the transition state of the gas-phase ligand exchange Pt(CH3)2(cod) + SiH(CH3)3 → PtH(CH3)(cod) + Si(CH3)4, singlet path, step 2 of 2; cod: 1,5-cyclooctadiene | ωB97X-D3(BJ) | Si-C distance (bond that the reaction forms): 2.05 Å | Si-C Mayer bond order (bond that the reaction forms): 0.85
product complex of the gas-phase silylation Ru(CH2CHCH2)2(cod) + Si2H6 → Ru(CH2CHCH2)(SiH3)(cod) + SiH3CH2CHCH2, singlet; cod: 1,5-cyclooctadiene | ωB97X-D3(BJ) | Si-C distance (bond that the reaction forms): 1.88 Å | Si-C Mayer bond order (bond that the reaction forms): 1.03
second transition state in the aqueous cleavage of the Si-C bond of SiF3-CH2Cl (a cluster model of a low-k film, as made or after a plasma) by F⁻, 3 further explicit waters, etchant at 1 mol/L, associative path; at this point: Si-O forms | B3LYP-D4/C-PCM | Si-C distance (bond to the leaving group): 1.886 Å | magnitude of the imaginary frequency: 76 cm-1 | Si-O distance (forming bond): 3.039 Å | angle between the forming bond and the bond to the leaving group: 177 degrees
intermediate in the aqueous cleavage of the Si-C bond of Si(OH)3-CH2F (a cluster model of a low-k film, as made or after a plasma) by acid hydrolysis with H3O⁺, 3 further explicit waters, etchant at 1 mol/L, associative path; at this point: adduct | B3LYP-D4/C-PCM | Si-C distance (bond to the leaving group): 1.894 Å
second transition state in the aqueous cleavage of the Si-C bond of SiF3-CH2NH2 (a cluster model of a low-k film, as made or after a plasma) by HF2⁻, 3 further explicit waters, etchant at 1 mol/L, associative path; at this point: Si-F forms | B3LYP-D4/C-PCM | Si-C distance (bond to the leaving group): 1.908 Å | magnitude of the imaginary frequency: 73 cm-1 | Si-F distance (forming bond): 2.862 Å | angle between the forming bond and the bond to the leaving group: 76 degrees
the transition state of the gas-phase ligand exchange Ni(CH2CHCH2)Cp + SiCl4 → NiCpCl + SiCl3CH2CHCH2, singlet path | ωB97X-D3(BJ) | Si-C distance (forming bond): 2.05 Å | Si-C Mayer bond order (forming bond): 0.66